{"formula": "Si diffusion along the (20-21)[1-210] symmetric tilt grain boundary in hcp Ru", "xc": "r2SCAN", "remark": "this method missed its lab check", "segregation energy, E_seg, with respect to the most stable bulk site in Ru (negative for attraction) [eV]": -0.66}